3C-SiC (space group F-43m), Li on C's site, charge +1, 2 unpaired electrons, Li relaxed off the site, like an interstitial beside a vacancy by HSE (remark: from a small supercell, whose images affect the defect strongly; rough, as a distortion around the defect is nearly unstable) => Li self-force constant along the softest principal axis 6.5 eV/Å², Li self-force constant in the principal direction of intermediate stiffness 11.9 eV/Å², on-site spring constant k_max of lithium in the direction of greatest stiffness 12.1 eV/Å²